V4ZnGeC2 [P-6m2], (11-20) surface, 4.4 Å film by r2SCAN+rVV10 -> surface energy 2.78 J/m2
Ba3 O9 Ti1 Zr2 [No. 164], neutral barium interstitial (Ba(i)), pure-element reservoirs, 30-atom supercell by SevenNet-0 (machine-learned potential) -> formation energy 7.09 eV